compound	symmetry	case	functional	remark	result
Nb$_4$CN	Cmmm	-	hybrid DFT (HSE06)	-	volume 13.7 Å³ per atom
In$_2$TeS	Pmn2$_1$	uniaxial strain ε = +2% along [001]	DFT (LDA)	doubtful: it relaxed to a cell whose proportions differ from the given one's by over 8%	energy relative to the unstrained cell 2.627 meV/atom; uniaxial stress, positive in tension 1.537 GPa
TaNiTi$_2$	P4/mmm	-	DFT-PBEsol	-	volume 15.1 Å³ per atom
HfTe3	P21/m	-	HSE06+D3(BJ)	-	density of states within about 0.4 eV of the Fermi level 0.243 states/eV per atom
HfVC	Pmn2$_1$	-	DFT-PBEsol	-	volume 13.2 Å³ per atom
Sn$_3$S$_2$Te	P-3m1	-	DFT-PBEsol	-	volume 25.9 Å³ per atom
SrCaO$_4$	P2/c	-	DFT-PBEsol	-	calculated band gap 3.01 eV
rock-salt YSb	Fm-3m	-	PET-OMAD-S (machine-learned potential)	-	longitudinal speed of sound in a polycrystal 4.311 km/s; transverse speed of sound in a polycrystal 2.408 km/s; elastic Debye temperature 261.1 K